Calculated properties

We ran EV93 on cubic intermetallic TiAuAl (110) [#216] (12.8 Å slab) and found that its computed band gap is 0.0 eV.
We ran PBEsol+D3(BJ) on In substituting for Mg in BaMgGa [P4/nmm] (1 in 8) and found that its density of states within about 0.4 eV of the Fermi level is 0.675 states/eV per atom.
We ran HSE on NaLiSeO4 [I-4] and found that its lattice constant a is 5.240 Å and its lattice constant c is 7.669 Å.
We ran vdW-DF2 on tetragonal intermetallic YPtCuGa₂ [#129] and found that its density of states within about 0.4 eV of the Fermi level is 0.529 states/eV per atom.
We ran PET-MAD-S 1.6 (machine-learned potential) on Sn_Mg in trigonal intermetallic MgRhGa [#157] (1 out of 9) and found that its substitution energy is 0.4 eV.
When Mo_Mn (next to 1 Fe, 1 Mn, 8 Ni and 2 Pt) in monoclinic intermetallic Mn₂Fe₃Pt₃Ni₈ [#6] (1 out of 4) is calculated with MACE-MPA-0 (machine-learned potential), the substitution energy is 0.2 eV.
We ran HSE on Mo_Fe (4-fold site) in cubic Fe₃O₄ (iron(II,III) oxide) [#227] (1 out of 12) (remark: doubtful: it includes the strain energy of another functional's geometry) and found that its substitution energy is -5.6 eV.
We ran HSE on orthorhombic intermetallic Pd₃PtCu₂Al₂ [#42] and found that its density of states within about 0.4 eV of the Fermi level is 0.216 states/eV per atom, its highest zone-centre vibration of the computed cell is 330.6 cm⁻¹ and its energy of mixing from Pt2CuAl and Pd2CuAl in the Pmmm structure is -4.663 meV/atom.